DFT results

* As2Ca2Cd (No. 36): AK13 relative permittivity ε_r (electronic contribution, averaged over directions) 8.192, direction-averaged n(0) 2.862
* SeO2 (P41212): AM05 relative permittivity ε_r (electronic contribution, averaged over directions) 4.824, direction-averaged n(0) 2.196, optical birefringence (extraordinary minus ordinary) 0.131 [observed: SeO2 (P42/mbc): refractive index 1.76 (at 589 nm), size of the birefringence 0.03 (at 589 nm)]